Ge(100)-(2×1), with one H on each dimer atom, those unreacted Ge-H bonds that were held in place (7 per cell) around the step Ge-H* + SiMe3(NMe2) → Ge-NMe2* + SiHMe3, 1.3 nm² cell / finite-field PBEsol (remark: not checked against measurements; the product may have lower forms; each bond is taken as a local mode) / summed infrared intensity of their stretches (after the step, field normal to the surface) 152 km/mol
α-cristobalite SiO2(101) with a single-silanol density of 4.9 nm⁻², those unreacted O-H bonds that were held in place (3 per cell) around the step O-SiMe3* + AlMe3 → O-AlMe2* + SiMe4 (earlier: SiMe3(NMe2) binds at O-H and loses NMe2 as HNMe2), 1.6 nm² per periodic cell / finite-field PBEsol (remark: not checked against measurements; the product may have lower forms; each bond is taken as a local mode) / summed infrared intensity of their stretches (after the step, field normal to the surface) 27 km/mol
hydroxyl-terminated α-Al2O3(0001) (15.3 μ-OH/nm²), those unreacted O-H bonds that were held in place (15 per cell) around the step O-SiMe3* + Al2Me6 → O-Al2Me5* + SiMe4 (earlier: SiMe3(NMe2) binds at O-H and loses NMe2 as HNMe2), 1.4 nm² per periodic cell / finite-field PBEsol (remark: not checked against measurements; each bond is taken as a local mode) / summed infrared intensity of their stretches (before the step, field normal to the surface) 61 km/mol
Si(110) with adsorbed H covering the rest of the surface, those unreacted Si-H bonds that were held in place (7 per cell) around the step Cl* + H* → HCl(g) (at two bonded surface atoms (Ge-Cl and Ge-H)), 1.3 nm² per periodic cell / finite-field PBEsol (remark: not checked against measurements; the product may have lower forms; each bond is taken as a local mode) / summed infrared intensity of their stretches (after the step, field normal to the surface) 48 km/mol